Pd<sub>6</sub>GaSb<sub>2</sub> (P-62m) by r²SCAN -> wavelength of the reflectance dip 740 nm, R at the reflectance dip 56 %